r2SCAN meta-GGA predicts that Sc2Zn2Ga (C2/m) has a volume per atom of 18.3 Å³/atom. r²SCAN+U predicts that FrPuF6 (R-3) has a ΔE_hull of 0.0 meV per atom and a D_calc of 6.01 g/cm^3.